crystal; space group; theory; σ_abs/V for a small spherical nanoparticle in water at λ = 400–700 nm [μm²/μm³]; σ_abs/V for a small spherical nanoparticle in water at λ = 700–1350 nm [μm²/μm³]
Sc3Ir4Al; Pmmm, no. 47; r2SCAN meta-GGA; 19; 4.7
Ba3Pt2Bi4; C2/m; r2SCAN+rVV10; 15; 4.1
CaZrPt2Ga2; P-3m1; r2SCAN meta-GGA; 15; 8.3
CeRh2As2; P4/nmm, no. 129; r2SCAN meta-GGA; 16; 5.9
ScRh2Ga; Fm-3m, no. 225; r2SCAN meta-GGA; 15; 4.7
LaYPd4Ge2; P-6m2, no. 187; r2SCAN meta-GGA; 21; 9.4
CePd2Al2; P4/nmm, no. 129; r2SCAN meta-GGA; 31; 5.1
Ca4Ag2AuZn; R-3m, no. 166; r2SCAN meta-GGA; 41; 5.8
Hf4GaSi; P4/mcc, no. 124; r2SCAN meta-GGA; 15; 6.0
Ca2NiCuAs2; P-6m2, no. 187; r2SCAN meta-GGA; 17; 11
La2Pd8Sb; Amm2, no. 38; r2SCAN meta-GGA; 17; 4.6
CaAuSn2; Cmcm; r2SCAN meta-GGA; 12; 5.7
As8Te9; R-3m, no. 166; r2SCAN+rVV10; 5.4; 1.4
Cu7AgAu4; C2/m, no. 12; r2SCAN meta-GGA; 25; 2.5
Nb2CoZn3; P63/mmc, no. 194; r2SCAN meta-GGA; 14; 4.5
CuSb2; P-3m1, no. 164; r2SCAN+rVV10; 8.5; 2.2